First-principles data

According to HSE06 on r²SCAN+rVV10 geometries, HfO2:Sc (Pca2₁, 6.25% cation-site substitution, 1.56% of O sites vacant for charge balance) ((111) film at +2% biaxial strain, one quasi-random Hf30Sc2O63 cell, lowest unconstrained path found for polarization reversal in 32 formula units) has a computed bandgap energy (at the transition state) of 5.44 eV.

According to PBE0-D3(BJ)//ωB97X-D3(BJ), the gas-phase ion-pair formation e⁻ + MnCp(CO)(N2) → MnCp(CO)⁻ + N2⁺ + e⁻ (remark: not checked against measurements; a ground state's spin is unsure) has a thermochemical threshold at 0 K of 15.36 eV.

According to DFT-HSE06, polar orthorhombic (Pca21) HfO2 with Sc on 6.25% of the cation sites and Mo on 3.12% of the cation sites (stress-free, one quasi-random Hf29Sc2MoO64 cell) (remark: not checked against measurements) has an a-axis lattice parameter of 5.249 Å, a b of 5.024 Å and a lattice parameter c of 5.057 Å.

According to PBEsol ΔSCF on r²SCAN+rVV10 geometries, a C atom (in C5H7NiO2; bonded to H and 2 C) of the adsorbed product of the step O-H* + Ni(acac)2 → O-Ni(acac)* + Hacac on α-cristobalite SiO2(101) slab with single (Q3) silanols at a coverage of 4.9 nm⁻² (coverage 0.61 per nm²) (remark: its lab check passed, but had no case like this; the product may have lower forms) has a binding energy Eb of the carbon 1s level with respect to the vacuum level of the surface without adsorbates (calibrated to one measured line) of 290.00 eV.

At the DFT-r2SCAN level, the point defect Sn(Zr) in Zr (space group P6_3/mmc, no. 194) shows a Sn site moment, m(Sn) of 0 μB, an Ω_rel of -4.4 Å3 and a d_min(Sn-Zr) of 3.16 Å.

According to DFT-HSE06, the Mg(Ga)–Al(Ga) pair in monoclinic Ga2O3 (charge +1, spin 1, on the Ga site with 6 O at a mean 2.00 Å and the Ga site with 6 O at a mean 2.00 Å, about C1 symmetry, nucleus: Ga with 6 O at 1.93 to 2.11 Å, 2.11 Å from the atom with the most spin) has a nuclear quadrupole coupling constant (NQCC) of gallium-69 of 20.5 MHz, a η of 0.19, a N↑ − N↓ in the atom's Voronoi cell of -0.006 electrons, a s contribution to the site's PAW-sphere spin magnetisation of -0.002 electrons, a p-orbital spin population in the atom's PAW sphere of -0.005 electrons and an integrated d spin density inside the atomic PAW sphere of -0.001 electrons.

At the r²SCAN+rVV10 level, an isolated slab with 6 metal-atom layers built from bulk ferroelectric Pca21 HfO2 in the (010) orientation (polar axis c, 2×1 cell, bare, doped with 2 Y for Hf and 1 O vacancy per 53 Å² cell, dopants in the outermost cation layer at the face with the higher vacuum level before doping) (remark: not checked against measurements) shows a dopant formation energy with bixbyite Y2O3 as source and monoclinic HfO2 as sink of -0.239 eV per Y and a doping-induced change in the work function difference between faces (initially higher vacuum-level face minus initially lower) of -1.79 eV.

At the transition-state theory on rev-vdW-DF2//r²SCAN+rVV10 level, the etch step (*Ge)2(*GeH)Ge(SH) + HF(g) + HF(g) → (*Ge)2GeF(SH) + *GeH2 + HF(g) (HF breaking the Ge-Ge dimer bond, with a second HF as the proton's relay) on Ge(100) 2×1 with each dimer SH-capped on one atom and H-capped on the other, the SH-capped atoms all on the same side of the row (at a site where one Ge atom starts bonded to S at 2.26, Ge at 2.45, Ge at 2.46, Ge at 2.50 Å, 1.28 nm² cell) (remark: r2SCAN+rVV10 missed its lab check on barriers; the relay never takes the proton) shows a log10(k/s⁻¹) from the adsorbed state at 25 °C of -10.5, a log10(k/s⁻¹) from the adsorbed state at 250 °C of -0.3 and a log10(k/s⁻¹) from the adsorbed state at 600 °C of 5.2.

At the r²SCAN+rVV10//rev-vdW-DF2 level, MoBr4* → MoBr3* + Br* on Cl-precovered, Si-terminated tetragonal MoSi2(112) (8.1 Cl/nm²) (1.24 nm² cell) (remark: the same calculation in rev-vdW-DF2 missed its lab check on clean surfaces' barriers; the surface itself rearranges; the layer has a lower arrangement that the search missed; the saddle has no imaginary mode on a rigid slab; the layer rearranges into a higher form than its reference, and a lower one may exist; may include a further rebuilding of the surface) shows a forward barrier Ea,fwd, referenced to the adsorbed reactant of 1.55 eV.

At the DFT-HSE06 level, Be on Ga's site next to a vacancy of N in wurtzite GaN (space group P63mc) (in its lowest form at each charge) (remark: not checked against measurements) shows an Ω_rel at q = 0 of -8.2 Å3, a dE_f/dε for biaxial strain in the (001) plane, tension positive, q = 0 of 275 meV/% and a strain coefficient of the formation energy for uniaxial stress along [100], tension positive, charge state q = 0 of 94 meV/%.

According to HSE06-D3(BJ)//r²SCAN+rVV10 with a ωB97M-V cluster correction, the etch step (*Ge)(*GeF)(*Si)SiF + H(g) → (*GeF)(*Si)SiHF + *Ge• (H• breaking the Si-Ge back bond, from the Si side) on Si0.5Ge0.5(100)-(2×1), with one F on each dimer atom (at a site with one Si that starts bonded to F at 1.59, Si at 2.35, Ge at 2.39 and Ge at 2.47 Å, whose 2.39 Å bond breaks, 1.22 nm² cell) (remark: not checked against measurements; one random arrangement of the alloy) has a relative energy of the product (separated reactants = 0) of -1.25 eV.

According to harmonic transition-state theory on optB88-vdW//rev-vdW-DF2, the reaction Ir(EtCp)(chd)* → Ir(cyclo[CH2CHCHCHCHCH])(EtCp)* + H* on Ir(111) precovered with 5.0 O per nm² (1.61 nm² cell, chd: 1,3-cyclohexadiene) (remark: the same calculation in rev-vdW-DF2 missed its lab check on clean surfaces' barriers; an adsorbed state may be short-lived; may be too fast, as any rise to the separated fragments isn't counted) has a lg(k_fwd/s⁻¹) at 200 °C of 8.5, a lg(k_fwd/s⁻¹) at 300 °C of 9.3 and a lg(k_fwd/s⁻¹) at 400 °C of 9.8.

According to r²SCAN ΔSCF on r²SCAN+rVV10 geometries, a surface Zn atom (bonded to O and 2 F, and to 2 F of the adsorbate; 2.7 Å below the adsorbate-free surface's top heavy atom) beside reacted F2 (split into 2 × F (on Zn)) on fluorinated w-ZnO(10-10), 11.9 F nm⁻² (coverage 0.75 per nm²) (remark: its lab check passed, but had no case like this; the surface is metastable, as it has a lower form; other products may be lower) has a XPS chemical shift of Zn 2p3/2 from the substrate component of 1.09 eV, a Zn 2p3/2 core-level shift excluding final-state screening, relative to the same line of the substrate of 0.29 eV and a ΔBE_final(Zn 2p3/2) vs. substrate peak of 0.80 eV.

According to DFT-r2SCAN, BP (F-43m) at 3.12% Si occupancy of the P site (1.3×10²¹ Si atoms per cm³) (periodic array of neutral dopants, at the undoped r2SCAN lattice, no spin-orbit coupling) (remark: not checked against measurements) has a host-core-aligned shift of the valence band maximum (VBM) with doping of 0.162 eV, a retained spectral weight at the valence band maximum (VBM) of 95 %, a Si contribution to the valence band maximum of 3.4 %, an energy shift of the bottom of the conduction band on doping, with the cores of the host atoms lined up of 0.073 eV, a CBM spectral weight of 99 % and a Si-projected weight of the conduction-band edge of 0.9 %.

At the rev-vdW-DF2 level, the reaction HCOOH* → CHOH* + O* on Ru(0001) precovered with 1.9 (Cp) per nm² (1.59 nm² cell) (remark: this method missed its lab check on clean surfaces' barriers; the clean surface's cell may differ in width) shows a transition-state energy relative to that on the clean surface, both referenced to the gas phase of 0.21 eV.

According to DFT-r2SCAN, an In atom (with a share of the trapped electrons; neighbours O at 2.13, 2.23, 2.27 and 2.31 Å; nearest metal In at 2.85 Å; 1.89 Å from the defect) at an O vacancy holding one H (charge -1; as H on metal; the missing O was bonded to 3 In; nearest metals In at 1.7 Å, In at 1.9 Å, In at 2.2 Å, In at 3.3 Å and In at 3.7 Å) in am-In2O3 (remark: a learned potential made the glass; the structure isn't a minimum in HSE06; it may ionize in a larger cell; metals trap two of the electrons, and in HSE06 such forms are almost never as stable as charge +1) has an excess s-electron population in the atomic sphere over that of the same atom in the absence of the defect of 0.12.

At the r²SCAN molecular dynamics level, a recoiling O atom in InGaZnO4 (layered, Ga/Zn-ordered structure, axes b < a < c, bonded to 1 Ga and 3 In, 182-atom cell at 0 K, kicked about 3° off [010], 43° from pointing at a bonded neighbour, on a line that passes 0.2 Å from the O atom 3.3 Å ahead) (remark: may be off, as a trajectory didn't conserve energy well) shows a maximum excursion d_max of the primary knock-on atom (PKA) following a recoil of 15.7 eV of 4.25 Å.

According to r²SCAN on r²SCAN+rVV10 geometries, a C atom (bonded to H, O and 2 C; one of 4 alike) of intact adsorbed Ti(OiPr)4 on bare C54-TiSi2(001) (coverage 0.64 per nm²) (remark: the thin slab distorts; the surface is metastable, as it has a lower form) has a Bader charge on C in the ground state of 0.50 e, a C Bader charge (core-hole state, incl. hole charge) of -0.60 e, an adsorbate's uptake of Bader electrons in response to core ionisation (overstates the charge transfer) of 0.56 and a CLS_max − CLS_min for C 1s over like atoms (initial state) of 0.06 eV.

According to DFT-r2SCAN, an O atom (bonded to 2 In and 1 Ga; 2.45 Å from the defect) at interstitial H (charge -1; as H on metal; nearest metals Ga at 1.6 Å, Zn at 1.8 Å, In at 2.5 Å, Zn at 2.7 Å and Ga at 3.1 Å) in a-In–Ga–Zn–O with cation ratio In:Ga:Zn = 4:1:1 (remark: not checked against measurements; a learned potential made the glass; usually not the lowest form at this charge; includes a lasting rearrangement of the glass; without the cell's charged background, about 0.2 eV higher per unit of positive charge; with the core hole its sign may differ) has a ΔEB(O 1s, initial state) with respect to the pristine-film O average of -0.12 eV and a ΔEB(O 1s, initial state) with respect to the same site in the defect-free cell of 0.04 eV.

At the DFT-r2SCAN level, a Ga atom (with a share of the trapped electrons; neighbours O at 1.91, 1.93 and 2.00 Å; nearest metal Zn at 2.60 Å; 1.48 Å from the defect) at an O vacancy (charge 0; the missing O was bonded to 1 Ga and 2 Zn; nearest metals Ga at 1.5 Å, Zn at 1.5 Å, Zn at 2.2 Å, Zn at 3.2 Å and Zn at 3.6 Å) in gallium zinc oxide (amorphous, 1 Ga per 5 Zn) (remark: a learned potential made the glass) shows an excess s-electron population in the atomic sphere over that of the same atom in the absence of the defect of 0.11.

According to HSE06 on r²SCAN geometries, an O atom (bonded to 4 In at 2.09 to 2.28 Å) in amorphous In-Ga-Zn oxide (In:Ga:Zn = 3:1:1) (defect-free, quenched sample 5) (remark: such values missed their lab check; a learned potential made the glass) has a C_Q(¹⁷O) of -1.40 MHz.

At the r²SCAN ΔSCF on r²SCAN+rVV10 geometries level, a surface Si atom (bonded to 3 N, and to O of the adsorbate; 1.7 Å below the adsorbate-free surface's top heavy atom) beside reacted O2 (split into O (on Si) and H2NO (with NH2 from the slab, with no bond to the surface)) on β-Si3N4 (10-10) facet functionalized with NH2 at 4.5/nm² and NH at 4.5/nm² (coverage 0.76 per nm²) (remark: its lab check passed, but had no case like this; other products may be lower) shows a binding energy Eb of the silicon 2p3/2 level with respect to the vacuum level of the surface without adsorbates (calibrated to one measured line) of 105.26 eV, a XPS chemical shift of Si 2p3/2 from the substrate component of -0.31 eV, a Si 2p3/2 core-level shift excluding final-state screening, relative to the same line of the substrate of -0.33 eV and a ΔBE_final(Si 2p3/2) vs. substrate peak of 0.02 eV.

At the r²SCAN+rVV10 level, the reaction Si-C + CH3OH → Si-OCH3 + H-C of one molecule with one Si-C bond in hybrid organosilica glass (SiCOH) with CH2 substituted for one in four bridging oxygens (simulation cell Si32C16O48H32) (at one 1.86 Å bond picked for a low transition state, with the attacked Si bonded to 3 O and 1 C, and the leaving C to 2 H and 2 Si at angles of 110°, 110° and 112° to the bond) (remark: not checked against measurements; the glass is a bond-switching model) shows an E(pre-reaction complex) − E(empty glass) − E(free molecule) of -0.52 eV.

According to harmonic transition-state theory on RPBE//rev-vdW-DF2, the reaction SiF3I* → SiF2I* + F* on Ni/Si-terminated NiSi(010) (axes b < a < c) (remark: the path may rise further; only an estimate, as no saddle converged; the reactant is unbound in this method, so this means little) has a lg(k_fwd/s⁻¹) at 200 °C of 7.0, a lg(k_fwd/s⁻¹) at 300 °C of 7.9 and a lg(k_fwd/s⁻¹) at 400 °C of 8.5.